DFT results

Ta4FeZn in P4/mcc, (101) surface, 5.8 Å film
functional: DFT-LDA
density of electronic states g(E) within roughly 0.2 eV on either side of the Fermi level: 1.079 states/eV per atom

K2NiF4-type Ca2SiO4 in I4/mmm, Ni atom occupying a Ca lattice site, 10% Ni-doped
functional: r²SCAN
calculated energy of the lowest unoccupied state relative to the highest occupied state: 2.236 eV

tetragonal NdRuAsO in P4/nmm
functional: GGA-PBEsol
density of electronic states g(E) within roughly 0.2 eV on either side of the Fermi level: 1.682 states/eV per atom
spin polarization around the Fermi energy: 85.23 %
maximum spin magnetic moment on a single atom: 2.872 μB

rhombohedral Mg2FeTaO6 in R3, Cl atom occupying an O lattice site (site 1 of 2), 2.38% Cl-doped
functional: r²SCAN
remark: not the ground state
unit-cell parameter a: 5.164 Å
cell length c: 14.01 Å
average bond length at the dopant site (4 nearest neighbors): 2.395 Å
ΔV/V (per-atom volumes): 2.089 %